Computed values

(0001) surface of ruthenium, initially bare, with 1.3 oxygen atoms added per square nanometer, recoil ejection of Ru from the surface, 0 K, 0.76 nm² cell, one trajectory: Ru kicked outward along the normal with 9.393 eV, 9 Ru-Ru and 1 Ru-O bonds to the surface, 1.09 Å below the topmost atom; r2SCAN molecular dynamics; outward z-displacement of Ru at time 131.2 fs: 3.54 Å; outward z-displacement of Ru at time 167.2 fs: 4.03 Å; outward z-displacement of Ru at time 209.2 fs: 4.52 Å
amorphous indium gallium zinc oxide with an atomic ratio of In:Ga:Zn = 1:3:2, In atom (bonded to 5 O; 3.88 Å from the defect) at interstitial H (charge +1; as a hydroxyl; nearest metals Zn at 2.3 Å, In at 2.6 Å, Ga at 2.8 Å, Zn at 2.9 Å and Ga at 2.9 Å); HSE06 on r2SCAN geometries (remark: such values missed their lab check, which had only other elements; a learned potential made the glass; includes a lasting rearrangement of the glass; the sign means little, as η is near 1); ¹¹⁵In NQCC (C_Q): -206 MHz